First-principles data

Mo(110) with one threefold-site O atom per two top-layer Mo atoms (2×1 periodicity), N atom (bonded to 2 C and Hf) of intact adsorbed HfCp(NMe2)3, coverage 0.89 per nm²; r²SCAN ΔSCF on r²SCAN+rVV10 geometries (remark: not checked against measurements; at best metastable, as a reacted form is lower; the hole is probably overscreened in this small cell); ΔEB(N 1s) relative to gas-phase CpHf(NMe2)3 (N bound to 2 C and Hf), with Φ of the adsorbate-free surface added to the adsorbate's EB 0.20 eV; final-state (screening) part of the N 1s shift (relative to N bonded to 2 C and Hf in gaseous HfCp(NMe2)3, after adding the adsorbate-free surface's work function) -1.47 eV
a-InGaZnO4 (low density, 5.24 g/cc), O atom (of a hydroxyl; neighbours Zn at 1.91 Å (which has 4 O), Zn at 2.03 Å (4 O); H at 1.005 Å; 1.0 Å from the defect) at interstitial H (charge -1; as a hydroxyl; nearest metals Zn at 2.4 Å, Zn at 2.4 Å, Ga at 2.6 Å, In at 2.9 Å and In at 3.5 Å); HSE06 on r²SCAN geometries (remark: such values missed their lab check; a learned potential made the glass; it may ionize in a larger cell; metals trap two of the electrons, and in HSE06 such forms are almost never as stable as charge +1); C_Q(¹⁷O) 4.82 MHz; electric field gradient asymmetry parameter 0.64
amorphous SiO2 with 4.1 OH per nm², isopropoxodimethylaluminium adsorbed, 1.45 nm² cell; transition-state theory on ωB97M-V//r²SCAN+rVV10 (remark: not checked against measurements; one patch of a glass that a learned potential made; the reference surface relaxed to a lower form; the slab has a lower form); activation energy of non-dissociative desorption at 250 °C (Arrhenius) 1.69 eV; 150 °C rate constant for desorption as the intact molecule, as log10(k/s⁻¹) 0.4; 250 °C rate constant for desorption as the intact molecule, as log10(k/s⁻¹) 4.2; 350 °C rate constant for desorption as the intact molecule, as log10(k/s⁻¹) 6.9; 450 °C rate constant for desorption as the intact molecule, as log10(k/s⁻¹) 8.7
a Si dangling bond (backed by three Si) near the interface of HfO2 on Si(001), 0.6 Å into the Si from interface 1, the upper (001) face of Si against HfO2, total charge +1, reaction: Si-H + H in a bond of the channel → bare Si + H2; r²SCAN + transition-state theory with a kT/h prefactor (remark: one path at one site in one model; the same calculation in HSE06 missed its lab check); log10 kf (kf in s⁻¹, ZPE-corrected) at 125 °C -15.6; log10 kf (kf in s⁻¹, ZPE-corrected) at 400 °C -3.7; log10 of the ZPE-corrected reverse rate constant in s⁻¹ at 125 °C -8.0; log10 of the ZPE-corrected reverse rate constant in s⁻¹ at 400 °C 0.7
bare rutile TiO2(110), ordered monolayer of the thiol C4H10S (R-SH → RS* + H*, R = butyl, H* on a surface anion), 2.61 molecules per nm², 1 per cell; r²SCAN+rVV10 on rev-vdW-DF2 geometries (remark: this kind of calculation missed its lab check; sensitive to the slab's thickness; such changes were mostly too negative); vacuum level shift ΔE_vac on coating, excluding band bending -0.67 eV
Pt in place of one Co atom in the top plane of the ferromagnetic Co(0001) surface; rev-vdW-DF2; height of the platinum atom over the uppermost atoms of the pristine surface 0.19 Å; deviation of the platinum atom from the regular lattice position 0.19 Å; shortest Pt–Co distance 2.52 Å; partial charge on Pt from Bader analysis -0.68 e; change in the slab's magnetic moment -1.1 μB; maximum displacement of the host atoms 0.05 Å
missing oxygen atom in amorphous Ga-Zn oxide with an Ga-to-Zn atomic ratio of 1:1, 162-atom sample no. 5; HSE06 + transition-state theory with r²SCAN prefactors (remark: a learned potential made the glass; not checked against measurements; a lower path may be missing); activation energy Ea for diffusion of the defect with charge +2 between 100 and 400 °C 1.47 eV; log10 D0 (cm²/s), q = +2, 100–400 °C -2.0
hydroxylated (-111) face of monoclinic-phase ZrO2 bearing 4.5 bridging OH groups per square nanometer, surface O atom (bonded to 3 Zr, and to Zr of the adsorbate; 0.9 Å below the adsorbate-free surface's top heavy atom) beside the adsorbed product of the step O-Zr(NMe2)3* + O3 → O-Zr(NMe2)2(NMeCH2-OOOH)* (earlier: Zr(NMe2)4 binds at O-H and loses NMe2 as HNMe2), coverage 0.75 per nm²; PBEsol ΔSCF on r²SCAN+rVV10 geometries (remark: its lab check passed, but had no case like this; the product may have lower forms); O 1s core-level binding energy (CLBE, from the surface's pre-adsorption vacuum level, aligned to one measured peak) 534.72 eV; O 1s core-level shift with respect to the substrate line -0.11 eV
N_O in amorphous In-Ga-Zn-O (In:Ga:Zn = 3:2:1), at an O site originally bonded to Zn at 2.01 Å, In at 2.04 Å, In at 2.10 Å; DD-PBE0 (remark: a learned potential made the glass; not checked against measurements, and a related check on crystals missed; one site in one model); O-vacancy filling reaction energy vs. ½N2 (q_empty = 0, q_filled = -1, EF at CBM, favorable below zero) 0.61 eV; O-vacancy filling reaction energy vs. ½N2 (q_empty = +2, q_filled = -1, EF at CBM, favorable below zero) 0.00 eV
bare (111) surface of Cu2O, ordered monolayer of the carboxylic acid C12H24O3 (R-COOH → RCOO* + H*, R = 11-hydroxyundecyl, H* on a surface anion), 3.23 molecules per nm², 1 per cell; BEEF-vdW on rev-vdW-DF2 geometries (remark: not checked against measurements; a non-stoichiometric surface may be more stable; protons moved, so the layer isn't quite the equation's product; includes a rearrangement of the surface); reaction energy per molecule relative to the uncoated surface and gas-phase molecules (negative = favorable) -2.07 eV
Si(100)-(2×1), with one H on each dimer atom, reaction BCl3 → BCl2* + Cl*, 1.18 nm² cell; r²SCAN+rVV10 (remark: not checked against measurements); energy change from isolated reactants to adsorbed products, surface annealed -0.18 eV
bare ruthenium(0001), reaction [C6H15O3Si]* + Hf(NMe2)4 → NMe2* + [C6H15O3Si]Hf(NMe2)3* (Hf(NMe2)4 = tetrakis(dimethylamido)hafnium) at a full inhibitor layer of trimethoxy(propyl)silane (bound by Si(nPr)(OMe)3 → SiC6H15O3* + ½ H2; 1.9 per nm²), 1.57 nm² cell; r²SCAN+rVV10 (remark: an unconfirmed saddle); net Bader charge of the reacting Ru atom at the TS 0.14 e; net Bader charge of the reacting O atom at the TS -1.43 e; net Bader charge of the reacting Hf atom at the TS 2.46 e; net Bader charge of the reacting N atom at the TS -1.09 e